At the r2SCAN level, the (103) surface of Nd2O2Se (space group I4/mmm) shows a γ_surf of 0.82 J m⁻².